Simulation summary

hydroxylated m-HfO2 (001) surface, bridging OH density 7.6 nm⁻², etch step *Hf + *OH + HF(g) → *Hf-F + H2O(g) (HF turning OH into H2O), lateral cell area of 1.06 nm² by rev-vdW-DF2//r²SCAN+rVV10 (remark: not checked against measurements; a better way to the gas may need less; the barrier may be largely the molecule's release from another site) → overall barrier (largest rise from any state to a later one, desorption included) 0.56 eV